DFT results

Hf2VCN2 in P-3m1 was studied in DFT (r2SCAN) (remark: doubtful), where its density equals 11.39 g/cm³, its mean distance to the nearest neighbour equals 2.199 Å, its lattice constant a equals 3.163 Å, its lattice constant c equals 7.542 Å and its mean distance from the V site to its 6 nearest neighbours equals 2.158 Å.
ordered Cd0.5Hg0.5S in P-4m2 was studied in DFT (r2SCAN), where its volume equals 25.8 Å³ per atom.
zinc-blende Si0.5Ge0.5 (biaxially strained by -1.2% in the (110) plane) was studied in DFT (PBE), where its lowest optical phonon at the zone centre (negative if imaginary) equals 405.6 cm⁻¹.
Within DFT (PBEsol), LaPbAlTiO6 in P4/nmm is found to have an energy of formation of -2.90 eV per atom.
ordered Sn0.375Si0.625 in R3m was studied in DFT-LDA, where its lattice constant a equals 4.116 Å, its lattice constant c equals 40.31 Å, its density equals 4.182 g/cm³, its mean distance to the nearest neighbour equals 2.429 Å, its shortest distance from Si to its first shell of neighbours equals 2.327 Å and its longest distance from Si to its first shell of neighbours equals 2.584 Å.
Experimentally, ZrO2 (P42/nmc) has a band gap of 5.8 eV (tetragonal). ZrO2 in P4_2/nmc was studied in GW (G0W0@PBE), where its computed band gap equals 5.47 eV.
Within SevenNet-0 (machine-learned potential), GaAlSbBi in Pmm2 is found to have a bulk modulus of 40 GPa.
Within SCAN, Al13Os4 in C2/m (uniaxial [100] strain of +1.5%) is found to have a density of states within about 0.4 eV of the Fermi level of 0.232 states/eV per atom, an energy relative to the unstrained cell of 2.488 meV/atom and a uniaxial stress, positive in tension of 3.467 GPa.
InGa4AlN6 in R3 was studied in PET-OMat-S+D3(BJ) (machine-learned potential), where its bulk modulus equals 169 GPa.
Ti2Ta in P3m1 was studied in DFT (PBEsol), where its volume equals 16.9 Å³ per atom.
Sr2HfPbO6 in C2/m was studied in DFT (PBEsol), where its mean electron mass equals 0.39 electron masses.
Within PET-OMat-S+D3(BJ) (machine-learned potential), ordered Cd0.75Zn0.25S0.75Se0.25 in R3m is found to have an elastic constant C44 of 16.49 GPa.
Within LAK, Cd2Bi in P6/mmm (using the In2Bi cell parameters) is found to have a mean Fermi velocity of 8.270 10⁵ m/s.
ordered Ge0.25Si0.75O2 in C2/m (+1% biaxial (100) strain at constant perpendicular cell length) was studied in SevenNet-0+D3(BJ) (machine-learned potential), where its energy relative to the unstrained cell equals 3.635 meV/atom and its mean in-plane stress, positive in tension equals 6.893 GPa.
Ba2FeSnO6 in P4/mmm (uniaxial [001] strain of -1.5%) was studied in DFT (PBEsol), where its mean transverse strain equals 0.397 %.
RbK2Mn2F7 in I4/mmm was studied in vdW-DF (remark: not the ground state), where its net moment equals 0.83 μB per atom.